When O at the Σ7 (21-30)[0001] symmetric tilt grain boundary in hcp Ru (1.64 solute atoms per nm²) is calculated with DFT (r2SCAN) (remark: this method missed its lab check), the most negative segregation energy among the sites, from the most stable site in bulk Ru (negative = attractive) is -2.05 eV.